orthorhombic TiSi(010) (Cmmm, No. 65), slab thickness = 16.4 Å
functional: WC
density of states within about 0.2 eV of the Fermi energy: 0.647 states/eV per atom

orthorhombic Mn2CuSn(100) (Ama2, No. 40), slab thickness = 8.6 Å
functional: DFT (PBEsol)
density of states within about 0.2 eV of the Fermi energy: 0.794 states/eV per atom
spin polarization near the Fermi level: -15.49 %
highest spin moment of any atom: 3.186 μ_B